## a free-standing (011) film of 3 cation layers cut from antipolar orthorhombic (Pbca) ZrO2, indexed on a 10.1 × 5.3 × 5.1 Å cell, bare
HSE06 on r²SCAN+rVV10 geometries results
remark: not checked against measurements; the film left that phase as it relaxed, and what it became depends on the search
surface excess energy per unit area relative to the parent crystal, averaged over both sides: 1.167 J/m2
total energy relative to the bulk m-phase (P21/c): 949.5 meV per cation

## InGaZnO₄ in the amorphous phase, Ga atom (with a share of the trapped electrons; neighbours O at 1.86, 1.91 and 1.95 Å; nearest metal Ga at 2.54 Å; 1.65 Å from the defect) at an O vacancy holding one H (charge -1; as H on metal; the missing O was bonded to 1 In and 2 Ga; nearest metals Ga at 1.7 Å, Ga at 1.8 Å, In at 2.4 Å, Zn at 2.8 Å and Zn at 3.2 Å)
r2SCAN results
remark: such values missed their lab check; a learned potential made the glass; metals trap two of the electrons, and in HSE06 such forms are almost never as stable as charge +1
⁷¹Ga QCC (C_Q): -23.9 MHz
EFG asymmetry parameter η: 0.28

## reaction Pt(CH2CHCH2)2* → Pt(CH2CHCH2)* + CH2CHCH2* on Si-terminated PtSi(011) (axes b < a < c) precovered with 3.8 N(CH3)2 per nm², 1.58 nm² cell
harmonic transition-state theory on RPBE//rev-vdW-DF2 results
remark: may be too fast, as any rise to the separated fragments isn't counted
log10(s_r) at 300 °C, with s_r the reactive sticking coefficient without blocking by the layer: -18.5

## AlN in the NaCl (B1) structure containing 25% zinc and 25% germanium on the metal sites, stress-free, one quasi-random Al24Zn12Ge12N48 cell
r²SCAN+rVV10 results
remark: this method missed its lab check
ΔE vs. wurtzite (B4): 555.4 meV per formula unit

## amorphous gallium zinc oxide with an atomic Ga:Zn ratio of 2:1, Zn atom (bonded to 5 O; 2.48 Å from the defect) at interstitial H (charge -1; as H on metal; nearest metals Ga at 1.6 Å, Zn at 2.5 Å, Zn at 3.0 Å, Zn at 3.1 Å and Zn at 3.2 Å)
r2SCAN results
remark: such values missed their lab check; a learned potential made the glass; usually not the lowest form at this charge
C_Q (e²qQ/h) of ⁶⁷Zn: 27.1 MHz
EFG asymmetry parameter η: 0.42

## Nb in Im3̄m, in tension along [111], other stresses relaxed
r2SCAN results
remark: past the first instability in r2SCAN
minimum acoustic wave modulus ρv_min² (30% strain in tension): -1.5 GPa
minimum acoustic wave modulus ρv_min² (32.5% strain in tension): -8.5 GPa

## zinc-blende GaP in F-43m, O on P's site next to Si on Ga's site, charge +1, spin 1/2, about Cs symmetry, nucleus: O with 1 Si at 1.64 Å and 1 Ga at 2.00 Å, part of the defect, 2.96 Å from the atom with the most spin
r²SCAN on HSE06 geometries results
remark: this charge is never the stable one
¹⁷O quadrupole coupling constant: -5.21 MHz
Voronoi atomic spin population ρ: 0.085 electrons

## VP2 in C2/m, r2SCAN structure, axes b < c < a
PBEsol results
average Fermi velocity: 2.78 ×10⁵ m/s

## thermal ALD of Rh on Rh(100) using Rh(acac)(cod) and Al(CH₃)₃, doses: 10 Pa for 2 s then 100 Pa for 10 s, with 5 s purges, acac: acetylacetonate, cod: 1,5-cyclooctadiene
a mean-field microkinetic model on r²SCAN+rVV10//rev-vdW-DF2 (worse than guessing on published processes) results
remark: this model missed its lab check; the model has no sink for the precursor's carbon, so any that stays limits growth; no growth of Rh, with solid C favoured; that may be false, as this functional puts deposition too far uphill
net growth per cycle of rhodium at a deposition temperature of 100 °C: 0.00 atoms/nm²
net growth per cycle of rhodium at a deposition temperature of 200 °C: 0.00 atoms/nm²
net growth per cycle of rhodium at a deposition temperature of 300 °C: 0.00 atoms/nm²
net growth per cycle of rhodium at a deposition temperature of 400 °C: 0.00 atoms/nm²

## uncovered (111) face of copper, N atom (bonded to H and 2 C, and to Cu of the surface) of intact adsorbed HNEt2, coverage 1.14 per nm²
r²SCAN+rVV10 results
N-H bond distance: 1.02 Å
shortest N–C bond length: 1.48 Å
longest N-C bond distance: 1.49 Å
r(N_ads–Cu_surf): 2.13 Å
height z (z = 0 at the top heavy atom of the adsorbate-free surface): 2.3 Å

## adsorbed Ni monomer at a type-B step (triangular microfacet) on Au(111)
r²SCAN+rVV10 results
remark: this method missed its lab check on metal adatoms; the adatom is metastable, as it's lower once it enters or rearranges the surface
adsorption energy at the step foot, relative to the free atom (negative = bound): -3.755 eV

## zinc-blende CdTe in F-43m, Li on Cd's site, in the growth that favours it most, with chemical potentials relative to the elements of -1.77 eV for Li and -1.03 eV for Cd
r²SCAN+rVV10 with HSE06 band edges results
remark: not checked against measurements
defect formation energy at the valence band maximum (q = +1): 1.30 eV
defect formation energy at the valence band maximum (q = -1): 1.02 eV
midgap formation energy: 0.24 eV

## hydroxylated α-Al₂O₃(0001) surface bearing 15.3 bridging OH per nm², reaction O-H* + O-Al(acac)2* → (O)2Al(acac)* + Hacac (later ligand exchange; following O-H* + Al(acac)3 → O-Al(acac)2* + Hacac; the grafted Al is bonded to one O and two OH of the surface), 1.37 nm² cell
HSE06-D3(BJ)//r²SCAN+rVV10 results
remark: not checked against measurements
E(separated products) − E(initial state): 1.83 eV
reaction energy to separated products at the most favourable site found: 1.09 eV
surface reaction energy before desorption of the gaseous product: 0.47 eV
desorption energy E_des of the gaseous product: 1.36 eV

## 4H-SiC in P63mc, F on C's site next to a vacancy of C, on the quasi-cubic site of C and the quasi-cubic site of C, net spin 1 μB at charge +2 and 0 μB at charge +1, in a metastable form at charge +1
r2SCAN results
remark: such values missed their lab check
ΔE_rel at q = +2, initial geometry q = +1: 0.44 eV
Huang–Rhys factor in charge state +2, starting from the geometry of charge state +1: 8.6
effective phonon energy at charge +2, +2/+1 configuration coordinate: 45 meV
ΔE_rel at q = +1, initial geometry q = +2: 0.50 eV
Huang–Rhys factor in charge state +1, starting from the geometry of charge state +2: 8.7
effective phonon energy at charge +1, +2/+1 configuration coordinate: 51 meV

## CH₃CHO/Ir(100)
RPBE//rev-vdW-DF2 results
remark: the same calculation in rev-vdW-DF2 missed its lab check; some starts fell apart, so it may be short-lived
energy of adsorption (negative = exothermic): -0.26 eV
E_f [CH₄(g)/H₂O(g)/H₂(g) reference]: 2.45 eV

## In₂O₃ in the amorphous phase, H atom (neighbours In at 1.88 Å (which has 4 O), In at 1.95 Å (5 O); nearest O at 2.48 and 2.62 Å) at an O vacancy holding one H (charge +1; as H on metal; the missing O was bonded to 3 In; nearest metals In at 2.1 Å, In at 2.2 Å, In at 2.3 Å, In at 3.1 Å and In at 3.2 Å)
LAK on r²SCAN geometries results
remark: such values missed their lab check, which had only other elements; a learned potential made the glass
electric quadrupole coupling constant C_Q of the ²H nucleus: 0.055 MHz
EFG asymmetry parameter η: 0.19